First-principles data

At the LAK on r2SCAN geometries level, an O atom (neighbours In at 2.05 Å (which has 4 O), In at 2.07 Å (4 O), In at 2.14 Å (6 O); 2.45 Å from the defect) at an O vacancy holding one H (charge +1; as H on metal; the missing O was bonded to 2 In and 2 Zn; nearest metals In at 2.1 Å, Zn at 2.2 Å, Zn at 2.6 Å, In at 2.6 Å and Zn at 3.3 Å) in In-Zn-O in the amorphous phase (In:Zn at. ratio 2:1) (remark: such values missed their lab check; a learned potential made the glass) shows a C_Q(¹⁷O) of 4.19 MHz and a η (EFG) of 0.28. At the RPBE//rev-vdW-DF2 level, the elementary step CH₂C(CH)OH* + * → CH₂C(CH)O* + H* on Ni(111) (remark: not checked against measurements) shows a surface reaction energy ΔE, each adsorbate in its own cell of 0.28 eV. At the DD-r2SCAN level, Pt_Hf in monoclinic HZO (HfZrO₄) (Pc) (N↑ − N↓ equivalent to 0 μB at q = -2 and 1 μB at q = -3, higher-lying local minimum at q = -2) (remark: it has rearranged away from the named sites; one charge is never the lowest (negative U)) shows a mass-weighted lattice relaxation ΔQ between the -2 and -3 charge states of 3.92 amu^½ Å and a largest single-atom relaxation between charge states -2 and -3 of 0.53 Å. According to rev-vdW-DF2, CH2C adsorbed on Ru(10-15) has a net charge of the adsorbed species by Bader analysis of -0.68 e, a ΔΦ_ads at an area of 1.35 nm² per adsorbate of -0.13 eV and a highest harmonic wavenumber of the adsorbate of 2937 cm⁻¹. According to LDA, layered hexagonal AlN doped with 4.17 cat% B, held flat (film constrained in plane to the (0001) net of the wurtzite phase, equibiaxial strain 0%, alloy modeled by one Al₄₆B₂N₄₈ SQS) (remark: not checked against measurements) has a ΔE relative to the wurtzite film of 403.9 meV per formula unit. According to transition-state theory on HSE06-D3(BJ)//r2SCAN+rVV10, the reaction MoOCl3* + H2 → MoHOCl2* + HCl on amorphous HfO2 with 6.7 OH per nm², carrying the product of MoOCl4 → MoOCl3* + Cl* (1.19 nm² cell, gas at 10 Pa) (remark: not checked against measurements; a lower path may exist; one patch of a glass that a learned potential made; the precursor's own reaction is doubtful; the reference surface relaxed to a lower form) has an Arrhenius activation energy Ea with the adsorbed state as initial state, T = 250 °C of 1.17 eV, a log10 of the first-order rate constant for reaction of the adsorbed species, in s⁻¹, at 250 °C of -2.6 and a log10 of the fraction of impinging molecules that react at 250 °C of -14.4. According to r2SCAN+rVV10 + transition-state theory with a kT/h prefactor, a Si DB backed by three O atoms near the Si₀.₇₅Ge₀.₂₅(110)/SiO₂ interface, Si₀.₇₅Ge₀.₂₅ strained to Si (4.3 Å into the amorphous SiO2 from interface 2, total charge 0, reaction: Si• + NH3 → Si-NH2 + H) (remark: one path at one site in one model; the bonds that change differ from those named; an end point may not be fully relaxed; the products have a lower arrangement; not checked against measurements) has a log10 of the backward rate constant in s⁻¹, including ZPE correction, at 125 °C of 9.3 and a log10 of the backward rate constant in s⁻¹, including ZPE correction, at 400 °C of 11.0. At the rev-vdW-DF2 level, F adatom on Al-terminated RuAl(100) shows an adsorption zero-point energy difference, adsorbed minus free state of 0.05 eV, a net charge of the adsorbed species by Bader analysis of -0.92 e, a ΔΦ_ads at an area of 1.07 nm² per adsorbate of 0.58 eV and a highest harmonic wavenumber of the adsorbate of 540 cm⁻¹.